niobium-doped 2H-WS2 (P63/mmc) at a doping level of 3.7×10²⁰ atoms/cm³ (2% W-site substitution) (bulk layered crystal, periodic array of neutral dopants, at the undoped r2SCAN+rVV10 lattice, no spin-orbit coupling) was studied in TASK on r²SCAN+rVV10 geometries (remark: the same calculation in HSE06 missed its lab check), where its m_opt (pristine host, rigid-band model, equal hole density) equals 0.686 m₀ and its unscreened ħω_p (undoped host, rigid bands, same hole concentration) equals 0.860 eV.